Simulation summary

| Formula | Symmetry | System | Method | Calculated band gap Eg [eV] | experiment |
|---|---|---|---|---|---|
| AgGaSe2 | P-4m2, No. 115 | - | HSE06 | 0.91 | AgGaSe2 (chalcopyrite, I-42d): band gap 1.8 eV (298 K, direct) |
| ordered MgSe0.5S0.5 | P4/nmm, No. 129 | 4 + 4 superlattice | DD-RSH-CAM | 3.32 | - |